Simulation summary

At the r2SCAN level, the Pd<sub>Cu</sub> defect in IrCu<sub>2</sub> (space group P-3m1) (1 in 18) shows a substitution energy of -0.08 eV.
At the HSE06 level, P substituting for N (4-fold site) in NaN3 (space group R-3m) (1 in 39) (remark: doubtful: it includes the strain energy of another functional's geometry) shows a substitution energy of 1.05 eV.
According to PBEsol, the Fe<sub>Pt</sub> defect in ZrPtIn<sub>5</sub> (space group P4/mmm) (1 in 4) has a substitution energy of 1.31 eV.
According to PET-OMat-S (machine-learned potential), Ir substituting for Si (site 1 of 3) in Mg9Si5 (space group P63/m) (1 in 10) has a substitution energy of -0.32 eV.
According to PBEsol, Ir substituting for Si in thortveitite (Sc2Si2O7) (space group C2/m) (1 in 8) has a substitution energy of 8.82 eV.
According to PBEsol, the P<sub>Te</sub> defect (site 2 of 5) in MgHg<sub>5</sub>SeTe<sub>5</sub> (space group P1) (1 in 15) has a substitution energy of 0.95 eV.
According to WC, the Cu<sub>Fe</sub> defect in Y<sub>2</sub>FeZnC (space group P4/mmm) (1 in 6) (remark: doubtful: it includes the strain energy of another functional's geometry) has a substitution energy of 0.99 eV.
According to HSE06, the P<sub>Ge</sub> defect (site 2 of 3) in Ge<sub>2</sub>Si (space group C222<sub>1</sub>) (1 in 32) (remark: doubtful: it includes the strain energy of another functional's geometry) has a substitution energy of 0.54 eV.
According to PBEsol+D3(BJ), the Zn<sub>Si</sub> defect in ringwoodite (magnesium orthosilicate) (1 in 8) (remark: doubtful: it includes the strain energy of another functional's geometry) has a substitution energy of 8.58 eV.
According to HSE06, the Se<sub>O</sub> defect (site 1 of 3) in NaPb<sub>2</sub>O<sub>6</sub>I (space group P2<sub>1</sub>/c) (1 in 24) has a substitution energy of 2.80 eV.
At the LDA level, In substituting for Cd in CdF2 (space group P42/mnm) (1 in 8) (remark: doubtful: it includes the strain energy of another functional's geometry) shows a substitution energy of -0.34 eV.
According to r2SCAN, the Hf<sub>Y</sub> defect (site 2 of 2) in Y<sub>2</sub>ZnO<sub>4</sub> (space group C2/m) (1 in 8) (remark: doubtful: two programs disagree under PBEsol) has a substitution energy of 0.85 eV.
According to rev-vdW-DF2, the Si<sub>Mn</sub> defect in MnAl<sub>12</sub> (space group Im-3) (1 in 4) (remark: doubtful: it includes the strain energy of another functional's geometry) has a substitution energy of 3.19 eV.
According to LDA, the Sn<sub>Si</sub> defect (site 4 of 9) in Ge<sub>5</sub>Si<sub>9</sub>C<sub>2</sub> (space group Pm) (1 in 18) (remark: doubtful: it includes the strain energy of another functional's geometry) has a substitution energy of 0.83 eV.
According to r²SCAN+D3(BJ), O substituting for Br in a sheet of RhTeBr (1 in 12) has a substitution energy of 1.19 eV.
At the HSE06 level, As substituting for Sn in Sc4Ru2GaSn (space group R-3m) (1 in 4) shows a substitution energy of -0.65 eV.
At the r²SCAN+SOC level, the Ge<sub>In</sub> defect in AgInHfS<sub>4</sub> (space group Imma) (1 in 4) shows a substitution energy of 1.66 eV.
According to r2SCAN, the Au<sub>Hg</sub> defect in AgHg<sub>2</sub>BS<sub>4</sub> (space group Pmn2<sub>1</sub>) (1 in 8) has a substitution energy of 0.92 eV.
According to r²SCAN+rVV10, P substituting for Te (3-fold site) in Sn2Te3 (space group R-3m) (1 in 21) has a substitution energy of 0.94 eV.
According to MACE-MPA-0 (machine-learned potential), the Te<sub>Se</sub> defect (site 2 of 5) in Ti<sub>2</sub>Sn<sub>3</sub>Se<sub>10</sub> (space group P-1) (1 in 20) (remark: doubtful: it includes the strain energy of another functional's geometry) has a substitution energy of 0.40 eV.
According to HSE06, the Co<sub>Mg</sub> defect (site 1 of 2) in Mg<sub>3</sub>V<sub>2</sub>O<sub>8</sub> (magnesium orthovanadate) (space group Cmce) (1 in 6) has a substitution energy of 2.58 eV.
According to PBEsol, Cu substituting for Mn in Mn2Rh3Sb (space group P-3m1) (1 in 12) has a substitution energy of -0.11 eV.
According to PET-OMat-S (machine-learned potential), the Cd<sub>Pd</sub> defect (11-fold site) in ZrPd<sub>6</sub>Si<sub>4</sub> (space group P-6m2) (1 in 36) has a substitution energy of 1.97 eV.
At the HSE06 level, the Ta<sub>Y</sub> defect in hcp yttrium (1 in 36) shows a substitution energy of 1.60 eV.